Computed values

Task: estimate the r²SCAN result for an In atom (bonded to 5 O at 2.01 to 2.21 Å) in low-density amorphous InGaZnO4 (5.53 g/cm³) (defect-free, melt-quenched sample 7) (remark: such values missed their lab check, which had only other elements; a learned potential made the glass).
Answer: ¹¹⁵In quadrupolar coupling constant C_Q 97 MHz and quadrupole asymmetry parameter η 0.57